When C14H17NO3 in P-1 is calculated with HSE, the theoretical direct gap E_g^dir is 3.41 eV and the theoretical fundamental gap including spin–orbit effects is 3.27 eV.
When Ba2Cu3AlGe4 in No. 115 is calculated with r²SCAN, the ε_2^inter(3 eV) is 15 and the ε_2^inter(5 eV) is 7.6.